Calculated properties

Fe2MgO5 [No. 63]
functional: r2SCAN+U
maximum sphere-projected spin moment: 3.26 μ_B
relative energy of the lowest-lying non-altermagnetic spin structure (lowest altermagnet taken as zero): -94 meV per magnetic atom

CCa2Mn2Si2 [No. 139]
functional: r2SCAN+rVV10
maximum sphere-projected spin moment: 2.85 μ_B
relative energy of the lowest-lying non-altermagnetic spin structure (lowest altermagnet taken as zero): -177 meV per magnetic atom

VO(SeO3)·H2O [P-1]
functional: r2SCAN+U+rVV10
maximum sphere-projected spin moment: 0.71 μ_B

MnNaSb [No. 129]
functional: r²SCAN
maximum sphere-projected spin moment: 4.16 μ_B
measured: ordered moment 4.08 μB (PbFCl type, for Mn, extrapolated to 0 K)

IrO6Ra2Rb [No. 14]
functional: r²SCAN
maximum sphere-projected spin moment: 0.75 μ_B
relative energy of the lowest-lying non-altermagnetic spin structure (lowest altermagnet taken as zero): -18 meV per magnetic atom

CoHfO8Sr4 [No. 65]
functional: r2SCAN+U
maximum sphere-projected spin moment: 1.00 μ_B

Y5Ni [C2/m]
functional: r²SCAN
maximum sphere-projected spin moment: 0.44 μ_B

Na3S4U [No. 65]
functional: r²SCAN
maximum sphere-projected spin moment: 1.18 μ_B